Computed values

When SrCaZn2Sn2 (#156) is calculated with DFT-r2SCAN (remark: doubtful: it relaxed to a cell whose proportions differ from the given one's by over 8%), the atomic volume is 26.6 Å³/atom. We ran SevenNet-0 (machine-learned potential) on Be4Te3O (#215) and found that its atomic volume is 17.5 Å³/atom. We ran PET-MAD-S 1.6 (machine-learned potential) on YAlH6 (R-3m) and found that its G_Hill is 32.17 GPa, its VRH-averaged elastic modulus E is 81.91 GPa, its elastic stiffness coefficient c11 is 147.0 GPa, its elastic stiffness coefficient c12 is 21.16 GPa, its elastic stiffness coefficient c13 is 18.66 GPa and its elastic stiffness coefficient c33 is 131.4 GPa. When AgAlGeSe2S2 (C2) is calculated with DFT-HSE06, the atomic volume is 24.0 Å³/atom. When CsRbLi2Zn2O4 (#21) is calculated with r²SCAN+D3(BJ)-ATM, the atomic volume is 14.4 Å³/atom. When LaRhF6 (#148) is calculated with DFT-r2SCAN, the atomic volume is 15.5 Å³/atom. We ran HSE06+D3 on AlCl2I (C2/m) (on the lattice of GaCl2I) (remark: without LO-TO splitting) and found that its ω_max(Γ) is 553 cm-1. We ran DFT-PBEsol on double perovskite Ba2MgMoO6 and found that its one-third of the trace of the high-frequency dielectric tensor is 4.977, its directionally averaged long-wavelength refractive index is 2.231 and its birefringence n∥ − n⊥ relative to the optic axis is 0.000. We ran DFT-HSE06 on ZnTeO4 (#13) (fixed ZnWO4 cell) and found that its lowest optical phonon frequency at Γ (imaginary shown as negative) is 119.9 cm-1. When SnPb3STeSe2 (#25) ([100] axis strained uniaxially by +1%) is calculated with DFT-r2SCAN, the strain energy per atom is 0.537 meV/atom and the uniaxial normal stress (compression negative) is 0.546 GPa. We ran DFT-r2SCAN on InGa2BN4 (#160) (remark: without LO-TO splitting) and found that its ω_max(Γ) is 1138 cm-1. When Hg2Zn5S4Se3 (#160) is calculated with SOGGA (remark: doubtful: it includes the strain energy of another functional's geometry), the formation energy is -0.51 eV atom⁻¹.